{"compound": "gaseous Fe(C6H6NO2)3 (C6H6NO2 has SMILES CC(=O)C(C#N)=C(C)[O-])", "system": "from the crystal with space group P21/c, 8 formula units per primitive cell", "method": "r2SCAN on an unrelaxed geometry taken from a crystal", "energy gap E(S = 1/2) − E(S = 5/2) [kJ mol⁻¹]": 81, "energy gap E(S = 3/2) − E(S = 5/2) [kJ mol⁻¹]": 85}